First-principles data

HSE06 on r2SCAN+rVV10 geometries predicts that antipolar orthorhombic (Pbca) Hf0.5Zr0.5O2 with Sc on 12.5% of the cation sites and compensating vacancies on 3.12% of the O sites (clamped to the polar phase's (001) plane at +2% biaxial strain, in its own lowest orientation, one quasi-random Hf14Zr14Sc4O62 cell) (remark: not checked against measurements) has an energy relative to the polar o-phase (Pca2_1) film of -9.1 meV per formula unit.
r2SCAN+rVV10 gives Er-doped m-ZrO2 (P21/c), 6.25 cat% Er, with 1.56% compensating O vacancies (in-plane cell vectors of the polar phase's (001) plane scaled by 0% biaxial strain, own orientation of lowest energy, one special quasi-random Zr30Er2O63 cell) (remark: not checked against measurements) an energy relative to the polar o-phase (Pca2_1) film of -19.8 meV per formula unit.
DFT (PBEsol) gives non-polar orthorhombic (Pbcn) HfO2 with N on 3.12% of the anion sites and compensating vacancies on 1.56% of the O sites (clamping: polar-phase (111) plane at +2% biaxial strain, orientation: lowest in energy for this phase, cell: Hf32O61N2) (remark: not checked against measurements) an energy relative to the polar o-phase (Pca2_1) film of 56.4 meV per formula unit.
DFT-LDA gives monoclinic (P21/c) ZrO2 with Gd on 12.5% of the cation sites and compensating vacancies on 3.12% of the O sites (clamped to the polar phase's (001) plane at +2% biaxial strain, in its own lowest orientation, one quasi-random Zr28Gd4O62 cell) (remark: not checked against measurements; a more distorted form of the stress-free polar phase is lower) an energy relative to the polar o-phase (Pca2_1) film of -57.0 meV per formula unit.